Simulation summary

freestanding rutile-type TiO2 (P42/mnm) nanosheet with (110) faces and a thickness of 4 cation layers, 2×1 cell, with 2 × (O replaced by NH) on each face per 38 Å² cell by PBEsol on r²SCAN+rVV10 geometries (remark: not checked against measurements; these methods wrongly put other TiO2 phases below rutile) → energy relative to the bulk rutile (P42/mnm) phase and free NH3 and H2O at 0 K 398.0 meV per cation